First-principles data

Q: What does HSEsol give for the (101) surface plane of SrRuGa (P4/nmm) (thickness t = 15.1 Å)?
A: The calculated band gap is 0.00 eV.

Task: estimate the PET-MAD-S 1.6+D3(BJ) (machine-learned potential) result for the (010) surface plane of CdHg2S3 (Cc) (thickness t = 12.4 Å).
Answer: surface energy 0.45 J/m²